DFT-PBEsol run on amorphous phase of Co₂₀Si₈₀, rapid quench from the liquid, moments initialised ferromagnetically (remark: not fully relaxed; a learned potential made the glass) finished: N(EF) = 0.34 states/(eV atom)
transition-state theory on rev-vdW-DF2//r2SCAN+rVV10 run on Ge(111) with a monolayer of H (one on each outermost Ge atom), etch step (*Ge)GeH2F + H2O(g) → *GeH + GeH2F(OH)(g) (H2O breaking the last Ge-Ge back bond), supercell cross-section 1.25 nm² (remark: r2SCAN+rVV10 missed its lab check on barriers) finished: base-10 logarithm of the reaction rate in s⁻¹ per unoccupied site, starting from the gaseous reactant at 1 Torr and 25 °C = -17.3, base-10 logarithm of the reaction rate in s⁻¹ per unoccupied site, starting from the gaseous reactant at 1 Torr and 250 °C = -9.0, base-10 logarithm of the reaction rate in s⁻¹ per unoccupied site, starting from the gaseous reactant at 1 Torr and 600 °C = -4.4, log₁₀ of the surface reaction rate constant k (s⁻¹) from the adsorbed state at 25 °C = -11.4, log₁₀ of the surface reaction rate constant k (s⁻¹) from the adsorbed state at 250 °C = -1.3, log₁₀ of the surface reaction rate constant k (s⁻¹) from the adsorbed state at 600 °C = 4.1
DFT-PBEsol run on Rh (rhodium metal) [Fm-3m], adsorbed C* on the (111) facet, unreconstructed vicinal (332), close-packed B-type steps (triangular microfacet), terrace width 12.3 Å, one C per 8.0 Å of step length, C at a step site bound to 1 step-edge Rh (remark: not checked against measurements; on a coarse k-mesh; may be a saddle) finished: site energy referenced to the most favourable position at the step = 2.36 eV
LC-ωPBE-D3(BJ)/SMD//B3LYP-D4 run on H₃PO₄-induced scission of the Si–O linkage of Si(OH)₃-OH in the aqueous phase, explicit solvation by 4 further H2O, 1 mol dm⁻³ etchant, by an associative mechanism (remark: this method missed its lab check) finished: Gibbs free energy barrier at 25 °C (largest rise from the reactants or any preceding minimum) = 66.7 kJ mol⁻¹, common logarithm of the transition-state theory (TST) rate per bond per second in 1 molar etchant at 25 °C = 1.1
r2SCAN + T-matrix and Boltzmann transport run on β-gallium(III) oxide, Cr atom occupying a Ga lattice site, octahedrally coordinated Ga site, +1 charge state, spin with 2 unpaired electrons, without carrier scattering, 1e20 cm⁻³ defects, averaged over crystal directions (remark: this method missed its lab check on dopants that give free carriers; leaves out scattering by the defect's spin or reorientation; the change in the bonds probably reaches beyond the atoms calculated) finished: κ_lat at 300 K with the defects modeled as pure mass disorder = 18.6 W/m-K
transition-state theory on RPBE-D3(0) on r2SCAN+rVV10 geometries run on one Ne atom on free-standing graphene with a divacancy whose 4 rim atoms each carry one H (remark: not checked against measurements; rough, by a factor of ten or more; no tunnelling) finished: log10 of the through-sheet barrier-crossing rate (s⁻¹ per pore, from the gas phase at 1 bar, 25 °C) = -48.6, log10 of the through-sheet barrier-crossing rate (s⁻¹ per pore, from the gas phase at 1 bar, 400 °C) = -18.2
DFT-HSE06 run on diamond cubic silicon [Fd-3m], defect pair of interstitial N and S on a lattice site, charge 0, spin 1/2, about Cs symmetry, nucleus: N with 3 Si at 1.71 to 1.77 Å, part of the defect, 5.34 Å from the atom with the most spin (remark: the cell is far too small for this state) finished: ¹⁴N Fermi contact hyperfine constant = 0.98 MHz, nitrogen-14 anisotropic hyperfine parameter (A∥ − a)/2 = 0.18 MHz, e²Qq/h (¹⁴N) = -1.75 MHz, η = 0.47, Voronoi spin population of the atom = 0.003 electrons, p-projected spin magnetization within the atom's PAW sphere = 0.002 electrons
r2SCAN ΔSCF on r2SCAN+rVV10 geometries run on pristine Cu(111), C atom (bonded to H, N and 2 C; one of 2 alike) of intact adsorbed (di-sec-butylamino)silane, areal coverage of 1.14 per square nanometer (remark: not checked against measurements) finished: initial-state part of the C 1s shift (relative to C bonded to H, N and 2 C in gaseous SiH3(NsBu2), after adding the adsorbate-free surface's work function) = 1.18 eV
PBEsol ΔSCF on r2SCAN geometries run on (001)-oriented monoclinic HfO₂ between (001)-oriented Ti₃AlC electrodes, Hf atom (bonded to 1 H at 2.01 Å and 5 O at 2.04 to 2.37 Å; bonded to the added H; 2.9 Å into the monoclinic HfO2(001) from the electrode's outer plane) at H on O's site (1.6 Å into the monoclinic HfO2(001) from the electrode's outer plane) in a stack (remark: atoms' shifts narrowly missed their lab check; one small model of the interface; the stack's own moments are left out; a final state screened by an electron from the metal, up to 1 eV under the poorly screened one; the oxide's binding energies are probably too high) finished: Hf 4f binding energy relative to gas-phase HfF₄ (solid referenced to the Fermi level, gas to the vacuum level) = -8.91 eV
transition-state theory on r2SCAN+rVV10 run on otherwise clean Si₀.₅Ge₀.₅(001)-(2×1) coherently strained to Si (−2.0% strain), reaction PHC(CH3)3* → PC(CH3)3* + H* (decomposition of an adsorbed fragment; the group's H moves to a surface Ge atom that is three or more bonds from its site, and its P atom bonds to a surface Si atom that is two bonds from its site) at the two atoms of one dimer (Si-PHC(CH3)3 and Si-H), periodic surface cell, 2.36 nm² (remark: this method missed its lab check on barriers; may be too high, as neighbouring dimers tilt alike at a saddle; one random arrangement of the alloy) finished: lg(k/s⁻¹) at 400 °C = 5.8, lg(k/s⁻¹) at 600 °C = 7.4, lg(k/s⁻¹) at 800 °C = 8.4, lg(k/s⁻¹) at 1000 °C = 9.1
DD-RSH-CAM run on Y₃Al₅O₁₂ garnet, interstitial Pd (remark: a lower state may be missing; less sure for a partly filled d or f shell; the carriers may be the host's own; a charge may not be stable; the host's gap may be too wide; this method missed its lab check) finished: ε(+4/+3) − Ev = 1.44 eV, Ec − ε(+4/+3) = 6.64 eV
HSEsol run on quartz (silicon dioxide) [P3₂21], defect pair of interstitial K and a B atom occupying a Si lattice site, most favourable atomic arrangement for each defect charge (remark: not checked against measurements) finished: ε(+1/0) − Ev = 1.24 eV